crystal; symmetry; system; method; result
YIrGe2; Immm; relaxed using the r2SCAN functional, a the shortest axis and c the longest; r²SCAN with spin–orbit coupling; "ballistic-limit conductance per cross-sectional area, current crossing the (001) plane 0.168 ×10¹⁵ S/m²; ballistic-limit conductance per cross-sectional area, current crossing the (100) plane 0.418 ×10¹⁵ S/m²; ballistic-limit conductance per cross-sectional area, current crossing the (010) plane 0.161 ×10¹⁵ S/m²; ballistic-limit conductance per cross-sectional area, current crossing the (110) plane 0.392 ×10¹⁵ S/m²; ballistic-limit conductance per cross-sectional area, current crossing the (101) plane 0.413 ×10¹⁵ S/m²; ballistic-limit conductance per cross-sectional area, current crossing the (011) plane 0.165 ×10¹⁵ S/m²"
CaIr2Ge2; I4/mmm; r2SCAN structure; r²SCAN with spin–orbit coupling; "ballistic-limit conductance per cross-sectional area, current crossing the (001) plane 0.455 ×10¹⁵ S/m²; ballistic-limit conductance per cross-sectional area, current crossing the (100) plane 0.354 ×10¹⁵ S/m²; ballistic-limit conductance per cross-sectional area, current crossing the (110) plane 0.333 ×10¹⁵ S/m²; ballistic-limit conductance per cross-sectional area, current crossing the (101) plane 0.370 ×10¹⁵ S/m²; ballistic-limit conductance per cross-sectional area, current crossing the (111) plane 0.344 ×10¹⁵ S/m²"